DFT results

ZrTe4 (space group P4/mcc, No. 124)
functional: HSE06 hybrid DFT
remark: without scattering by electrons; metallic, and in good metals electrons carry most of the heat; the lattice part leaves out scattering by electrons, so may be too high
electronic part of the thermal conductivity (WF law, r2SCAN, 300 K): 8.10 W m⁻¹ K⁻¹
a-axis lattice thermal conductivity at 300 K (BTE, HSE06): 3.71 W m⁻¹ K⁻¹
κph,b (300 K, HSE06 BTE): 3.71 W m⁻¹ K⁻¹
lattice thermal conductivity along the c axis at 300 K (BTE, HSE06): 6.19 W m⁻¹ K⁻¹
directionally averaged lattice thermal conductivity κL of the isotopically pure crystal at 300 K from the HSE06 phonon BTE: 4.62 W m⁻¹ K⁻¹
lattice thermal conductivity along the most conductive direction at 300 K from the Boltzmann transport equation with HSE06: 6.19 W m⁻¹ K⁻¹

Sc2SiTe (space group R-3m, No. 166)
functional: Boltzmann equation in the hybrid HSE06
remark: without scattering by electrons; metallic, and in good metals electrons carry most of the heat; the lattice part leaves out scattering by electrons, so may be too high
electronic part of the thermal conductivity (WF law, r2SCAN, 300 K): 34.00 W m⁻¹ K⁻¹
highest-to-lowest directional ratio of lattice thermal conductivity κl at 300 K obtained by solving the BTE with HSE06: 1.01
smallest eigenvalue of κ_lat (HSE06, phonon BTE, T = 300 K): 8.31 W m⁻¹ K⁻¹
HSE06-BTE ⟨κl⟩ at 300 K: 8.37 W m⁻¹ K⁻¹
directionally averaged HSE06 κL at 300 K with 20 nm grains: 3.48 W m⁻¹ K⁻¹

AlHf2N MAX phase
functional: HSE06 hybrid DFT
remark: without scattering by electrons; metallic, and in good metals electrons carry most of the heat; the lattice part leaves out scattering by electrons, so may be too high
electronic part of the thermal conductivity (WF law, r2SCAN, 300 K): 40.00 W m⁻¹ K⁻¹
a-axis lattice thermal conductivity at 300 K (BTE, HSE06): 32.91 W m⁻¹ K⁻¹
κph,b (300 K, HSE06 BTE): 32.91 W m⁻¹ K⁻¹
lattice thermal conductivity along the c axis at 300 K (BTE, HSE06): 16.64 W m⁻¹ K⁻¹
directionally averaged lattice thermal conductivity κL of the isotopically pure crystal at 300 K from the HSE06 phonon BTE: 28.84 W m⁻¹ K⁻¹
lattice thermal conductivity along the most conductive direction at 300 K from the Boltzmann transport equation with HSE06: 32.91 W m⁻¹ K⁻¹

SnLaO (space group P4/nmm, No. 129)
functional: Boltzmann equation in r2SCAN+rVV10
remark: without scattering by electrons; metallic, and in good metals electrons carry most of the heat; the lattice part leaves out scattering by electrons, so may be too high
electronic part of the thermal conductivity (WF law, r2SCAN, 300 K): 16.00 W m⁻¹ K⁻¹
κph anisotropy ratio (max/min, 300 K, r2SCAN-BTE): 4.20
lowest directional κL at 300 K (r2SCAN, phonon BTE): 1.00 W m⁻¹ K⁻¹
Tr(κL)/3 at 300 K from DFT (r2SCAN) and the Boltzmann transport equation: 3.13 W m⁻¹ K⁻¹

Sc3GeN2 (space group P63/mmc)
functional: Boltzmann equation in r2SCAN
remark: without scattering by electrons; metallic, and in good metals electrons carry most of the heat; the lattice part leaves out scattering by electrons, so may be too high
electronic part of the thermal conductivity (WF law, r2SCAN, 300 K): 22.00 W m⁻¹ K⁻¹
maximum-to-minimum directional phonon thermal conductivity ratio at 300 K from the r²SCAN functional: 1.42
κ_lat along the lowest-conductivity axis (T = 300 K, r²SCAN): 5.76 W m⁻¹ K⁻¹
Tr(κL)/3 at 300 K from DFT (r2SCAN) and the Boltzmann transport equation: 7.39 W m⁻¹ K⁻¹

ZrGaSe (space group P4/nmm, No. 129)
functional: HSE06 hybrid DFT
remark: without scattering by electrons; metallic, and in good metals electrons carry most of the heat; the lattice part leaves out scattering by electrons, so may be too high
electronic part of the thermal conductivity (WF law, r2SCAN, 300 K): 22.00 W m⁻¹ K⁻¹
a-axis lattice thermal conductivity at 300 K (BTE, HSE06): 13.89 W m⁻¹ K⁻¹
κph,b (300 K, HSE06 BTE): 13.89 W m⁻¹ K⁻¹
lattice thermal conductivity along the c axis at 300 K (BTE, HSE06): 5.17 W m⁻¹ K⁻¹
directionally averaged lattice thermal conductivity κL of the isotopically pure crystal at 300 K from the HSE06 phonon BTE: 11.76 W m⁻¹ K⁻¹
lattice thermal conductivity along the most conductive direction at 300 K from the Boltzmann transport equation with HSE06: 13.89 W m⁻¹ K⁻¹

HfTe4 (space group P4/mcc, No. 124)
functional: r2SCAN+rVV10
remark: without scattering by electrons; metallic, and in good metals electrons carry most of the heat; the lattice part leaves out scattering by electrons, so may be too high
electronic part of the thermal conductivity (WF law, r2SCAN, 300 K): 9.30 W m⁻¹ K⁻¹
lattice contribution to the thermal conductivity along a at 300 K (Boltzmann transport, r2SCAN functional): 2.89 W m⁻¹ K⁻¹
lattice thermal conductivity along the b axis at 300 K (BTE, r2SCAN): 2.89 W m⁻¹ K⁻¹
κL along c at 300 K (r2SCAN-BTE): 4.73 W m⁻¹ K⁻¹
isotropic average of the lattice thermal conductivity tensor at 300 K without isotopic disorder (phonon Boltzmann equation, r2SCAN meta-GGA): 3.54 W m⁻¹ K⁻¹
lattice thermal conductivity along the most conductive direction at 300 K (BTE, r2SCAN): 4.73 W m⁻¹ K⁻¹

Ge3Te4 (space group R-3m, No. 166)
functional: r2SCAN+rVV10
remark: without scattering by electrons; metallic, and in good metals electrons carry most of the heat; the lattice part leaves out scattering by electrons, so may be too high
electronic part of the thermal conductivity (WF law, r2SCAN, 300 K): 10.00 W m⁻¹ K⁻¹
κL along c at 300 K (r2SCAN-BTE): 0.56 W m⁻¹ K⁻¹